{"compound": "FeNiCu2", "space_group": "P4mm, tetragonal", "method": "DFT-HSE06", "formation energy from the elements [eV per atom]": -0.01}
{"compound": "TaTiSi4", "space_group": "Amm2, orthorhombic", "method": "DFT (LDA)", "remark": "doubtful: it includes the strain energy of another functional's geometry", "formation energy from the elements [eV per atom]": -0.51}
{"compound": "ordered Rb0.5Li2.5H2At", "space_group": "C222, orthorhombic", "method": "DFT-HSE06", "formation energy from the elements [eV per atom]": -0.61}
{"compound": "Al2B3P4N", "space_group": "R3m, rhombohedral", "method": "r²SCAN+SOC", "formation energy from the elements [eV per atom]": -0.06}
{"compound": "LaFeGa5", "space_group": "P4/mmm, tetragonal", "method": "PET-OMat-S (machine-learned potential)", "remark": "not the ground state", "formation energy from the elements [eV per atom]": -0.37}
{"compound": "SrNbNO2", "space_group": "P4mm, tetragonal", "method": "DFT-PBEsol", "formation energy from the elements [eV per atom]": -2.40}
{"compound": "ordered Mg0.5Hg0.5Si0.5Ge0.5P2", "space_group": "I-4, tetragonal", "method": "DFT-PBEsol", "formation energy from the elements [eV per atom]": -0.21}
{"compound": "WReTe4", "space_group": "R3m, rhombohedral", "method": "TM", "remark": "doubtful: it includes the strain energy of another functional's geometry", "formation energy from the elements [eV per atom]": 0.02}
{"compound": "ordered Mg0.2Hg0.8S0.6Te0.4", "space_group": "R3m, rhombohedral", "method": "DFT-r2SCAN", "formation energy from the elements [eV per atom]": -0.35}
{"compound": "MoIrCuAl3", "space_group": "P2/m", "method": "DFT-HSE06", "remark": "doubtful: it includes the strain energy of another functional's geometry", "formation energy from the elements [eV per atom]": -0.17}
{"compound": "K2Na2SiCN4", "space_group": "Cm", "method": "r²SCAN+D4", "remark": "doubtful: it includes the strain energy of another functional's geometry", "formation energy from the elements [eV per atom]": -0.36}
{"compound": "Ti2NbMg", "space_group": "P4/mmm, tetragonal", "method": "DFT-PBEsol", "formation energy from the elements [eV per atom]": 0.08}
{"compound": "Ga2Se3S2", "space_group": "Cm, monoclinic", "method": "MACE-MPA-0+D3(BJ) (machine-learned potential)", "formation energy from the elements [eV per atom]": -0.40}
{"compound": "Zr2MnTi3Nb3Au3", "space_group": "Cmm2", "method": "DFT-PBEsol", "formation energy from the elements [eV per atom]": -0.21}
{"compound": "Ti4Zn", "space_group": "I4/mmm", "method": "r²SCAN+D3(BJ)-ATM", "formation energy from the elements [eV per atom]": -0.08}
{"compound": "ordered In0.8Al0.2As", "space_group": "R3m, rhombohedral", "method": "DFT-HSE06", "formation energy from the elements [eV per atom]": -0.40}
{"compound": "CdGaBiTe", "space_group": "R3m, rhombohedral", "method": "DFT-r2SCAN", "formation energy from the elements [eV per atom]": -0.27}
{"compound": "SrLaO4", "space_group": "Cm, monoclinic", "method": "DFT-HSE06", "formation energy from the elements [eV per atom]": -2.23}
{"compound": "AuCu", "space_group": "P-6m2, hexagonal", "experiment": "AuCu (phase not stated): formation enthalpy = -4.46 kcal/mol (298.15 K)", "method": "DFT (LDA)", "formation energy from the elements [eV per atom]": 0.05}
{"compound": "HfCuGe", "space_group": "P63/mmc, hexagonal", "method": "LAK", "remark": "doubtful: it includes the strain energy of another functional's geometry", "formation energy from the elements [eV per atom]": -0.39}
{"compound": "BaLaPd2P2", "space_group": "P-3m1, trigonal", "method": "revTPSS", "formation energy from the elements [eV per atom]": -1.13}
{"compound": "CuSc2O", "space_group": "R3m, rhombohedral", "method": "DFT-r2SCAN", "formation energy from the elements [eV per atom]": -1.52}
{"compound": "TaPd", "space_group": "P4/mmm, tetragonal", "method": "DFT-PBEsol", "formation energy from the elements [eV per atom]": -0.32}
{"compound": "CrAu3", "space_group": "Pm-3m, cubic", "method": "r²SCAN-L", "formation energy from the elements [eV per atom]": 0.03}
{"compound": "Fe7Co", "space_group": "Im-3m", "method": "DFT-r2SCAN", "formation energy from the elements [eV per atom]": -0.06}
{"compound": "Ag3Tl3TeSe5", "space_group": "Cm, monoclinic", "method": "DFT (LDA)", "remark": "doubtful: it includes the strain energy of another functional's geometry", "formation energy from the elements [eV per atom]": -0.11}
{"compound": "half-Heusler TiPtSn", "method": "DFT-HSE06", "remark": "doubtful: it includes the strain energy of another functional's geometry", "formation energy from the elements [eV per atom]": -0.99}
{"compound": "W3TiC2Si2", "space_group": "P3m1, trigonal", "method": "DFT-HSE06", "remark": "doubtful: it includes the strain energy of another functional's geometry", "formation energy from the elements [eV per atom]": -0.20}
{"compound": "V2CuGa", "space_group": "P4/mmm", "method": "revTPSS", "formation energy from the elements [eV per atom]": -0.18}
{"compound": "LaTiNO2", "space_group": "I212121, orthorhombic", "method": "MACE-MPA-0 (machine-learned potential)", "formation energy from the elements [eV per atom]": -2.83}
{"compound": "Mg3GeSe4", "space_group": "I-42m, tetragonal", "method": "r²SCAN+rVV10", "formation energy from the elements [eV per atom]": -1.02}
{"compound": "RbBiSeTe", "space_group": "R3m, rhombohedral", "method": "DFT-r2SCAN", "formation energy from the elements [eV per atom]": -0.81}